DFT results

formula & case & method & remark & kinetic energy of the F along the normal (at 5.58 fs) [eV] & kinetic energy of the F along the normal (at 11.89 fs) [eV] & kinetic energy of the F along the normal (at 18.01 fs) [eV] & kinetic energy of the F along the normal (at 26.65 fs) [eV] & kinetic energy of the F along the normal (at 36.89 fs) [eV] \\
\hline
F-modified Al(100) (25.1 F nm⁻² added to the bare surface) & recoil ejection of F from the surface, T = 0 K, cell area A = 1.27 nm², E_recoil = 9.64 eV, outward and ⊥ surface, outermost F bound to 2 substrate Al atoms, single trajectory & r2SCAN molecular dynamics & the fragment may still share charge with the slab where its flight was stopped & 8.21 & 5.98 & 4.46 & 3.15 & 2.34 \\